Within DD-PBE0 on HSE06 geometries, a manganese atom occupying a gallium lattice site complexed with a lithium atom occupying a gallium lattice site in wurtzite GaN (space group #186) (charge 0, spin 1, about Cs symmetry, nucleus: Ga with 4 N at 1.92 to 2.03 Å, 3.19 Å from the atom with the most spin, mean of 2 alike) is found to have a quadrupole coupling eQVzz/h of ⁶⁹Ga of 23.5 MHz and a net spin on the atom (in its Voronoi cell) of 0.008 electrons.